First-principles data

DD-r²SCANH with spin-orbit coupling predicts that K3TlTiO2F4 (space group Cm) has a calculated band gap of 5.5 eV. HSE gives BiSiAsO5 (space group R3) a calculated band gap of 4.9 eV. r²SCAN gives AgAu3V4O16 (space group P-1) a calculated band gap of 1.2 eV. HSE predicts that Hf5In2H4 (space group I4/mmm) has a calculated band gap of 0.0 eV.